DFT results

At the PW91 level, SnPbSi₆C₄Ge₄ (Pm) shows a density of states within about 0.4 eV of the Fermi level of 0.284 states/eV per atom.

According to r²SCAN, the Cu_Ni defect in MoNiP (P6̄2m) (1 in 9) has a density of states within about 0.4 eV of the Fermi level of 0.621 states/eV per atom.

At the r²SCAN level, the As_Si defect (site 7 of 7) in ordered Sn₀.₃Si₀.₇ (R3m) (14.3% As) shows a density of states within about 0.4 eV of the Fermi level of 0.131 states/eV per atom.

At the PBEsol level, the Sb_V defect in vanadium(IV) oxide(R) (1 in 8) shows a density of states within about 0.4 eV of the Fermi level of 0.470 states/eV per atom, a spin polarisation near the Fermi level of 74.07 %, a net spin moment of the cell of 7.963 μB and a largest spin moment on one atom of 0.999 μB.

At the rev-vdW-DF2 level, the Ge_Si⁰ defect (site 4 of 4) in ordered PtGe₀.₅Si₀.₅ (Pm) (32-atom cell) shows a density of states within about 0.4 eV of the Fermi level of 0.267 states/eV per atom.

According to PBEsol, P substituting for N in rock-salt HfN (Fm-3m) (1 in 16) has a density of states within about 0.4 eV of the Fermi level of 0.301 states/eV per atom.

According to r²SCAN, the C_N defect in GaAlNAs (Pmm2) (25% C) has a density of states within about 0.4 eV of the Fermi level of 0.150 states/eV per atom.

At the SCAN level, L21 VNi₂Sn shows a density of states within about 0.4 eV of the Fermi level of 0.996 states/eV per atom, a spin polarisation near the Fermi level of 32.30 % and a largest spin moment on one atom of 1.808 μB.